With binary-encounter-Bethe (BEB) theory on G0W0 levels//ωB97X-D3(BJ), we obtain for gaseous GaMe(OEt) (name: ethoxo(methyl)gallium) (remark: not checked against measurements) a Maxwellian EII rate coefficient at kT_e = 2 eV of 5.1e-16 m³/s, a Maxwellian EII rate coefficient at kT_e = 3 eV of 3.4e-15 m³/s, a Maxwellian EII rate coefficient at kT_e = 5 eV of 2e-14 m³/s and a Maxwellian EII rate coefficient at kT_e = 10 eV of 1e-13 m³/s.

With binary-encounter-Bethe (BEB) theory on G0W0 levels//ωB97X-D3(BJ), we obtain for gaseous SnCl3(OtBu) (name: (tert-butoxo)trichlorotin) (remark: not checked against measurements) a Maxwellian EII rate coefficient at kT_e = 2 eV of 3.7e-16 m³/s, a Maxwellian EII rate coefficient at kT_e = 3 eV of 3.9e-15 m³/s, a Maxwellian EII rate coefficient at kT_e = 5 eV of 3e-14 m³/s and a Maxwellian EII rate coefficient at kT_e = 10 eV of 1.7e-13 m³/s.